Simulation summary

Zn₂Zr₆P in P6̄2m, #189 | DFT (PBEsol) | elastic constant C33 175.7 GPa | elastic constant C44 42.10 GPa | Poisson's ratio (Hill average) 0.340 | longitudinal speed of sound in a polycrystal 5.073 km/s | transverse speed of sound in a polycrystal 2.495 km/s | elastic Debye temperature 311.6 K
NiAl3 in Pmmm | DFT (PBEsol) | density of states within about 0.2 eV of the Fermi level 0.409 states/eV per atom | Drude plasma energy (mean over directions) 7.761 eV | resistivity times mean free path, ρλ (mean over directions) 7.698 10⁻¹⁶ Ω m²